tetragonal dinickel nitride (Ni₂N) in P4₂/mnm; MACE-MPA-0 (machine-learned potential); mean atomic volume: 9.4 Å3/atom
SrTa2O6 in C2/m, +1.5% biaxial strain in the (100) plane; BEEF-vdW; conduction-band effective mass: 1.23 m0
Nb4Ta3Mo2 in P-3m1, at 2 GPa; r2SCAN meta-GGA; volumetric strain: -0.965 %
tetragonal Rh₃Ni₃Ru₂Al₈ in P4/mmm; r2SCAN meta-GGA; mean atomic volume: 12.7 Å3/atom
orthorhombic CoPd₂ in Immm, parallel spin alignment; DFT (PBEsol); density of states within about 0.4 eV of the Fermi energy: 1.124 states/eV per atom; spin polarization ratio near the Fermi energy: -64.51 %; largest local magnetic moment (spin contribution): 2.009 μ_B
ZrVCu2Ga4 in P4mm, -3% uniaxial strain along [100]; r2SCAN meta-GGA; calculated VBM–CBM gap: 0.00 eV
orthorhombic CuBi in Pmma; vdW-DF2; density of states within about 0.2 eV of the Fermi energy: 0.348 states/eV per atom
romarchite (stannous oxide), +3.6% shear deformation between [001] and [110]; HISS; calculated minimum direct band gap: 2.942 eV [expt.: unstrained SnO (P4/nmm): smallest direct gap = 2.5 eV]
SrAg4Ge3 in P4/mmm; M06-SX; density of states within about 0.2 eV of the Fermi energy: 0.272 states/eV per atom
tetragonal Zn₂InSb₂ in I4/mmm; r2SCAN meta-GGA; lattice parameter a: 4.041 angstrom; lattice parameter c: 15.51 angstrom; ρ: 6.412 g/cm^3; mean nearest-neighbour distance: 2.883 angstrom; d_min(Sb–first shell): 2.725 angstrom; distance from antimony to the furthest atom in its first coordination sphere: 2.725 angstrom
monoclinic VNi₂Si in P2₁/m, at a pressure of 15 GPa; DFT (PBEsol); density of states within about 0.2 eV of the Fermi energy: 0.659 states/eV per atom
orthorhombic NbWIrCu in Pmm2; PET-OMat-S (machine-learned potential); mean atomic volume: 15.2 Å3/atom